crystal  symmetry  system  theory  remark  result
cubic In₂O₃  -  N–vacancy pair moving on the O sublattice, path: the lowest for long-range travel, charge +1  r2SCAN  not checked against measurements  E_m 1.66 eV
Rh adatom on the (100) surface of fcc Rh  -  bulk-truncated surface  r2SCAN  this method missed its lab check; may include the magnetism of the slab's underside; uses lower magnetic states in which it wasn't relaxed  activation energy for migration 0.92 eV; activation energy of diffusion, formation plus migration 1.65 eV
V_Cu on the Al–Cu-terminated C2/m CuAl(20-1) surface  -  top atoms rearranged to the lowest-energy geometry found in the as-cut cell, unit cell with β = 125°  PBEsol  the same calculation in r2SCAN missed its lab check on pure metals' adatoms; a lower path may exist; this form of the face wouldn't be stable in equilibrium  migration energy perpendicular to [0-10] 1.56 eV
the Pd adatom on Si-terminated MnP-type PdSi(011)  -  ideal cut, lowest-energy termination  PBEsol  the same calculation in r2SCAN missed its lab check on pure metals' adatoms; this ideal face wouldn't be stable in equilibrium  E_m∥, migration barrier in the [100] direction 0.84 eV; diffusion activation energy parallel to [100], including the defect formation energy, for the stoichiometric crystal at 300 °C 2.06 eV; migration energy perpendicular to [100] 0.77 eV; ΔE_f + ΔE_m for diffusive transport perpendicular to [100], stoichiometric crystal at 300 °C 2.00 eV
Si surface vacancy on CrB-structured ScSi(010) with mixed Sc–Si termination  -  bulk-terminated, minimum-surface-energy termination  PBEsol  the same calculation in r2SCAN missed its lab check on pure metals' adatoms; uses lower magnetic states in which it wasn't relaxed  E_m∥, migration barrier in the [001] direction 2.80 eV; diffusion activation energy parallel to [001], including the defect formation energy, for the stoichiometric crystal at 300 °C 4.82 eV; migration energy perpendicular to [001] 3.42 eV; ΔE_f + ΔE_m for diffusive transport perpendicular to [001], stoichiometric crystal at 300 °C 5.43 eV
cubic NbC  No. 225  Co diffusion by exchange with a vacancy, substituting for Nb, as a complex with a vacant Nb site  HSE06 on r2SCAN geometries  not checked against measurements; a lower path may be missing; a hybrid on so coarse a k-mesh is unreliable in a metal; activation energies built on it missed their lab check  3D migration barrier 4.03 eV
NiSi  Pnma  Cu migration by the vacancy mechanism, on Ni's site, paired with a vacancy of Ni, axes b < a < c  PBEsol on r2SCAN geometries  not checked against measurements; activation energies built on it missed their lab check  energy barrier for migration parallel to [010] 2.52 eV; E_m (3D), upper bound 2.60 eV; energy of the highest solute–vacancy exchange transition state above the lowest-energy solute–vacancy pair 2.52 eV
Re2Al  I4/mmm  Re on Al's site paired with one Al vacancy  PBEsol  the same calculation in r2SCAN missed its lab check on diffusion in compounds  migration barrier in the basal plane 3.34 eV; sum of defect formation energy and basal-plane migration barrier, stoichiometric crystal at 300 °C 7.47 eV; activation energy for basal migration, measured from the lowest-lying metastable configuration on the path 3.10 eV; c-axis migration barrier 4.64 eV; E_a of diffusion along [001], formation energy included, stoichiometric material at 300 °C 8.77 eV; migration barrier along the c axis relative to the lowest metastable state on the path 4.42 eV
β-Si₃N₄  -  migration of the P interstitial, path: the lowest for long-range travel along one line, charge -1  r2SCAN  not checked against measurements  E_m 0.74 eV; pressure derivative of the migration barrier, dE_m/dP -1.7 Å³; strain derivative of the migration barrier for biaxial strain in the (001) plane (tensile positive) 47 meV/%; min. dE_m/dε over orientations (uniaxial stress ∥ [100], tensile ε > 0) -60 meV/%; upper limit over orientations of the slope of hopping barrier versus tensile strain, uniaxial loading along [100] 109 meV/%
CuAu-I ordered In₀.₅Ga₀.₅As  No. 115  migration of the Hf interstitial, an ordered alloy, path: the lowest for long-range travel within one plane, charge +2  HSE06  not checked against measurements  E_m 1.17 eV
α-Al₂O₃  No. 167  migration of the Br interstitial, path: the lowest for long-range travel, charge +1  HSE06  not checked against measurements  E_m 1.62 eV
Rh vacancy on the Al-terminated (100) surface of CsCl-type RhAl  -  bulk-terminated, minimum-surface-energy termination  PBEsol  the same calculation in r2SCAN missed its lab check on pure metals' adatoms; may include the magnetism of the slab's underside; this ideal face wouldn't be stable in equilibrium  activation energy for migration 1.22 eV